Simulation summary

The reaction [C4H9O3P]H* + MoCl5 → [C4H9O3P]MoCl4* + HCl at a full inhibitor layer of butylphosphonic acid (bound by BuPO3H2 → PC4H10O3* + ½ H2; 5.2 per nm²), less one molecule per cell, on bare cubic TaN(100), distorted (supercell area of 1.54 nm²) was studied in optB88-vdW//r2SCAN+rVV10 (remark: not checked against measurements; a structure isn't fully relaxed; from a constrained structure, not a true saddle; the adsorbed precursor is ionized, so this holds only at about one per cell; the ideal slab's distortion is peculiar to this cell; the reference layer relaxed to a lower form; the true top may be higher), where its activation barrier relative to the adsorbed state equals 2.59 eV.
Within transition-state theory on rev-vdW-DF2//r2SCAN+rVV10, the reaction [O]* + MoOF4 → F* + [O]MoOF3* at a full inhibitor layer of acetic acid (bound by AcOH → C2H3O* + O* + ½ H2; 3.9 per nm²) on clean Mo(110) surface (1.54 nm² supercell, gas pressure 10 Pa) (remark: not checked against measurements; the product can fall back, so it assumes a further step that takes 1 s; what leaves is a radical; with estimated vibrations) is found to have a log10 of the site-normalized net reaction rate in s⁻¹ at 250 °C, with competing channels neglected of 0.9, a log10 of the site-normalized net reaction rate in s⁻¹ at 400 °C, with competing channels neglected of -2.3 and a log10 of the site-normalized net reaction rate in s⁻¹ at 550 °C, with competing channels neglected of -4.3.
Within r2SCAN+rVV10, the reaction C4H11O3Si* + H2 → Si(nBu)(OH)3 + H* at a full inhibitor layer of butyltrihydroxysilane (bound by Si(nBu)(OH)3 → SiC4H11O3* + ½ H2; 5.6 per nm²) on bare TiN(100) slab (supercell area of 1.78 nm²) (remark: this method missed its lab check on layers' densities and losses) is found to have a ΔEr for forming the adsorbed products from the non-interacting reactants of 2.44 eV, a ΔEr for non-interacting reactants going to non-interacting products of 3.18 eV and an energy cost of desorbing the volatile by-product of 0.73 eV.
The reaction Mo(CO)6 → Mo(CO)5* + CO* on W-terminated WC(0001), bare (0.88 nm² supercell, gas pressure 10 Pa) was studied in transition-state theory on optB88-vdW//r2SCAN+rVV10 (remark: r2SCAN+rVV10 missed its lab check on sticking probabilities; a lower path may exist; with estimated vibrations), where its log10 of the site-normalized net reaction rate in s⁻¹ at 150 °C, with competing channels neglected equals -35.2, its log10 of the site-normalized net reaction rate in s⁻¹ at 250 °C, with competing channels neglected equals -25.8, its log10 of the site-normalized net reaction rate in s⁻¹ at 350 °C, with competing channels neglected equals -19.5 and its log10 of the site-normalized net reaction rate in s⁻¹ at 450 °C, with competing channels neglected equals -14.9.
Within r2SCAN+rVV10, the reaction HfCp(NMe2)3 → Hf(C5H5)(NMe2)2* + NMe2* (HfCp(NMe2)3 = (cyclopentadienyl)tris(dimethylamido)hafnium) at a full inhibitor layer of benzenethiol (bound by PhSH → C6H5S* + ½ H2; 1.9 per nm²) on clean Ru(0001) surface (supercell area of 1.57 nm²) (remark: the inhibitors move aside, over an unknown barrier) is found to have a transition-state Hf–N distance (reacting atoms) of 3.36 Å and a transition-state N–Ru distance (reacting atoms) of 2.13 Å.
Within transition-state theory on HSE06-D3(BJ)//r2SCAN+rVV10, the reaction N-H* + MoO2Cl2 → N-MoO2Cl* + HCl on dimerized Si(100)-(2×1) slab bearing one NH₂ per dimer along one side of the row and one H per dimer along the other (1.18 nm² supercell, gas pressure 10 Pa) (remark: r2SCAN+rVV10 missed its lab check on sticking probabilities) is found to have an activation energy for reaction out of the adsorbed state from the Arrhenius equation at 250 °C of 0.41 eV, a log10 k_fwd (k_fwd in s⁻¹, adsorbed reactant) at 250 °C of 8.9 and a log10 of the reactive sticking coefficient at 250 °C of -0.1.
Within RPBE//r2SCAN+rVV10, tricarbonyl(trimethylenemethane)ruthenium adsorbed on bare NiAl(110) (0.92 nm² cell) (remark: not checked against measurements; the adsorbed molecule has a nearly broken bond) is found to have a non-dissociative adsorption energy (negative if bound) of 0.91 eV.
(cyclopentadienyl)tris(dimethylamido)hafnium adsorbed on bare a-HfO₂ (1.19 nm² supercell, gas pressure 10 Pa) was studied in transition-state theory on HSE06-D3(BJ)//r2SCAN+rVV10 (remark: not checked against measurements; crowded by its periodic images; one patch of a glass that a learned potential made), where its log10 of the equilibrium fractional coverage by the intact molecule at 250 °C, ignoring reactions equals 0.0.
Bis(1-dimethylamino-2-propoxo)copper adsorbed on clean Cu(111) surface (1.48 nm² supercell, gas pressure 10 Pa) was studied in transition-state theory on rev-vdW-DF2//r2SCAN+rVV10 (remark: this method missed its lab check on desorption; a lower, reacted state exists), where its log10 of the equilibrium fractional coverage by the intact molecule at 250 °C, ignoring reactions equals 0.0.
Methoxo(methyl)bis(methylcyclopentadienyl)hafnium adsorbed on a full inhibitor layer of butanethiol (bound by BuSH → C4H9S* + ½ H2; 6.1 per nm²) on clean W(110) surface (1.48 nm² supercell, gas pressure 10 Pa) was studied in transition-state theory on optB88-vdW//r2SCAN+rVV10 (remark: not checked against measurements; with estimated vibrations), where its log10 of the equilibrium fractional coverage by the intact molecule at 250 °C, ignoring reactions equals -8.4.
Within HSE06-D3(BJ)//r2SCAN+rVV10, the reaction [C7H5O2]* + HfCl4 → Cl* + [C7H5O2]HfCl3 at a full inhibitor layer of benzoic acid (bound by PhCOOH + OH* → C7H5O2* + H2O; 3.4 per nm²), less one molecule per cell, on amorphous SiO2 with 4.1 OH per nm² (1.45 nm² cell) (remark: not checked against measurements; one patch of a glass that a learned potential made; the slab has a lower form) is found to have a ΔEr for non-interacting reactants going to non-interacting products of 0.53 eV.
The reaction N-H* + HfCl4 → N-HfCl3* + HCl at a full inhibitor layer of pinacolborane (bound by HBpin + H* → BC6H12O2* + H2; 1.7 per nm²) on amorphous Si₃N₄ with 4.3×10¹⁴ cm⁻² NH₂ and 4.3×10¹⁴ cm⁻² NH (1.16 nm² supercell, gas pressure 10 Pa) was studied in transition-state theory on rev-vdW-DF2//r2SCAN+rVV10 (remark: not checked against measurements; an unconfirmed saddle; its edge-sharing tetrahedra may be unusually reactive; one patch of a glass that a learned potential made; the slab has a lower form; with estimated vibrations), where its activation energy for reaction out of the adsorbed state from the Arrhenius equation at 250 °C equals 1.16 eV, its log10 k_fwd (k_fwd in s⁻¹, adsorbed reactant) at 250 °C equals 2.0, its log10 of the reverse rate constant in s⁻¹ at 250 °C equals 10.0 and its log10 of the reactive sticking coefficient at 250 °C equals -3.6.
H2 adsorbed on a full inhibitor layer of acetic acid (bound by AcOH + OH* → C2H3O2* + H2O; 3.4 per nm²) on OH-terminated a-WO₃ (4.1 OH/nm²) as a model for tungsten native oxide (1.46 nm² supercell, gas pressure 10 Pa) was studied in transition-state theory on optB88-vdW//r2SCAN+rVV10 (remark: r2SCAN+rVV10 missed its lab check on layers' densities and losses; one patch of a glass that a learned potential made; the reference surface relaxed to a lower form), where its log10 of the equilibrium fractional coverage by the intact molecule at 250 °C, ignoring reactions equals -6.9.
Within r2SCAN+rVV10, the reaction HfCl4 → HfCl3* + Cl* at a full inhibitor layer of aniline (bound by aniline + OH* → C6H6N* + H2O; 4.9 per nm²), less one molecule per cell, on hydroxylated w-ZnO(0001) with 5.6 bridging OH nm⁻² (supercell area of 1.44 nm²) (remark: not checked against measurements; from a constrained structure, not a true saddle; the polar slab has an unscreened field; the top may be a constrained point on the way into the layer) is found to have an ETS relative to the separated reactants of 0.41 eV.
The reaction Ru(C5H5)(CO)2* + H2 → RuH(C5H5)(CO)2* + H* (with that H on an atom that held the fragment, and then RuC7H6O2 leaves to the gas) on a-Ta₂O₅, 4.7 OH·nm⁻², with O-Ru(C₅H₅)(CO)₂* from CpRu(CO)2Et (O-H* + RuCpEt(CO)2 → O-Ru(C₅H₅)(CO)₂* + C₂H₆) (1.27 nm² supercell, gas pressure 10 Pa) was studied in transition-state theory on rev-vdW-DF2//r2SCAN+rVV10 (remark: not checked against measurements; one patch of a glass that a learned potential made; the slab has a lower form), where its activation energy for reaction out of the adsorbed state from the Arrhenius equation at 250 °C equals 1.27 eV, its log10 k_fwd (k_fwd in s⁻¹, adsorbed reactant) at 250 °C equals -0.6, its log10 of the reverse rate constant in s⁻¹ at 250 °C equals -1.2, its −kB d ln k_des/d(1/T) of the gaseous product at 250 °C equals 0.79 eV, its 250 °C desorption rate constant of the gaseous product, as log10(k/s⁻¹) equals 11.1 and its log10 of the reactive sticking coefficient at 250 °C equals -13.8.
Within r2SCAN+rVV10, tricarbonyl(trimethylenemethane)ruthenium adsorbed on a full inhibitor layer of (dimethylamino)trimethylsilane (bound by SiMe3(NMe2) → SiC5H14N* + ½ H2; 2.0 per nm²), less one molecule per cell, on clean Rh(111) surface (supercell area of 0.99 nm²) (remark: not checked against measurements; crowded by its periodic images; r2SCAN+rVV10's magnetism here may be an artefact; the inhibitors move aside, over an unknown barrier) is found to have a non-dissociative adsorption energy (negative if bound) of -3.48 eV.
Within transition-state theory on optB88-vdW//r2SCAN+rVV10, the reaction Ru(PhEt)(Et-chd) → Ru(PhEt)* + Et-chd (Ru(PhEt)(Et-chd) = (1-ethyl-1,4-cyclohexadiene)(ethylbenzene)ruthenium) on bare a-Al₂O₃ (1.11 nm² supercell, gas pressure 10 Pa) (remark: r2SCAN+rVV10 missed its lab check on sticking probabilities; a higher saddle may lie on the way; a lower path may exist; crowded by its periodic images; includes a rearrangement of the surface; one patch of a glass that a learned potential made; the saddle may be that of another motion) is found to have a log10 of the site-normalized net reaction rate in s⁻¹ at 150 °C, with competing channels neglected of -6.2, a log10 of the site-normalized net reaction rate in s⁻¹ at 250 °C, with competing channels neglected of -1.7, a log10 of the site-normalized net reaction rate in s⁻¹ at 350 °C, with competing channels neglected of 1.1 and a log10 of the site-normalized net reaction rate in s⁻¹ at 450 °C, with competing channels neglected of 1.9.
Within transition-state theory on r2SCAN+rVV10, tetrakis(dimethylamido)hafnium adsorbed on a full inhibitor layer of pyridine (bound by pyridine → C5H4N* + ½ H2; 4.2 per nm²) on bare Pt(111) (1.67 nm² cell) (remark: not checked against measurements; with estimated vibrations) is found to have a log10 of the rate constant for non-dissociative desorption in s⁻¹ at 150 °C of 12.0.
The reaction Hf(OiPr)4 → C12H27HfO4* + H* (by C-H scission; Hf(OiPr)4 = tetraisopropoxohafnium) on bare Co(0001) (1.47 nm² cell) was studied in rev-vdW-DF2//r2SCAN+rVV10 (remark: r2SCAN+rVV10 missed its lab check on barriers), where its activation barrier relative to the adsorbed state equals 0.79 eV and its ETS relative to the separated reactants equals -1.16 eV.
Within transition-state theory on rev-vdW-DF2//r2SCAN+rVV10, the reaction RuCp2 → C10H9Ru* + H* (by C-H scission; RuCp2 = bis(cyclopentadienyl)ruthenium) on clean Ir(111) surface (1.02 nm² supercell, gas pressure 10 Pa) (remark: this method missed its lab check on sticking probabilities; a higher saddle may lie on the way) is found to have a log10 of the reverse rate constant in s⁻¹ at 250 °C of 1.9 and a log10 of the reactive sticking coefficient at 250 °C of 0.0.
Within transition-state theory on r2SCAN+rVV10, H2 adsorbed on a full inhibitor layer of 3-hexyne (bound by hexyne + H* → C6H11*; 2.8 per nm²) on wz-CoO(0001) with 5.7 bridging OH nm⁻², as a model of the native oxide on cobalt (1.40 nm² supercell, gas pressure 10 Pa) (remark: this method missed its lab check on layers' densities and losses) is found to have a log10 of the equilibrium fractional coverage by the intact molecule at 250 °C, ignoring reactions of -6.4.
The initial uptake of dicarbonyl(cyclopentadienyl)(ethyl)ruthenium with no inhibitor on TiN(100) (bare) versus OH-terminated a-SiO₂ at 4.1 per nm² (under 10 Pa of precursor) was studied in transition-state theory on optB88-vdW//r2SCAN+rVV10 (no better than guessing on published processes) (remark: r2SCAN+rVV10 missed its lab check on sticking probabilities; first steps on ideal surfaces, not a film's selectivity; one patch of a glass that a learned potential made; the limits are for a further step that takes 1 s or no time; the slab has a lower form; this approach missed its lab check on selectivity; uptake on SiO2 is rough; uptake on TiN(100) may be too high), where its lower bound on log₁₀(r_TiN(100)/r_SiO₂) at 150 °C equals 2.0 and its upper limit of the common logarithm of the ratio of the uptake rate on the (100) surface of TiN to that on SiO₂ at 150 °C equals 3.1.
The reaction HfCp(NMe2)3 → Hf(C5H5)(NMe2)2* + NMe2* (with further changes of bonds; HfCp(NMe2)3 = (cyclopentadienyl)tris(dimethylamido)hafnium) on amorphous InGaZnO4 with 6.9 OH per nm² (1.16 nm² cell) was studied in r2SCAN+rVV10 (remark: not checked against measurements; one patch of a glass that a learned potential made; other bonds change too; the slab has a lower form), where its ΔEr for forming the adsorbed products from the non-interacting reactants equals -1.42 eV.
Within transition-state theory on rev-vdW-DF2//r2SCAN+rVV10, B2H6 adsorbed on germanium (100) surface, 2×1 dimer reconstruction, with one hydrogen atom on each dimer atom (1.28 nm² supercell, gas pressure 10 Pa) (remark: not checked against measurements) is found to have a log10 of the equilibrium fractional coverage by the intact molecule at 250 °C, ignoring reactions of -8.9.